| Formula | Space group | System | Theory | Remark | Result |
|---|---|---|---|---|---|
| Y₂Cu₃GaGe₄ | C222, No. 21 | point defect Ag_Cu (4-fold site), 1 out of 9 | DFT-r2SCAN | - | lattice parameter a 5.811 angstrom; cell length b 5.827 angstrom; lattice parameter c 10.37 angstrom; mean dopant-site bond length (CN = 4) 2.644 angstrom; change in average atomic volume 1.485 % |
| alpha-FeSi₂ | - | point defect Sc_Fe, 1 out of 8 | r2SCAN+rVV10 | doubtful | electronic density of states near the Fermi level (within about 0.4 eV) 0.333 states/eV per atom; spin polarization near the Fermi level 26.97 %; total spin magnetic moment of the cell 4.383 μB; largest local spin magnetic moment μ_spin 0.919 μB |